Calculations on the MnRhP (001) surface in Pnma, No. 62 (14.0-Å-thick slab) with PBEsol yield a vacuum work function of 4.44 eV.

With LDA, we obtain for the Ti₃VAl₂N₂ (112̄0) surface in P3m1, No. 156 (4.4-Å-thick slab) a vacuum work function of 3.83 eV.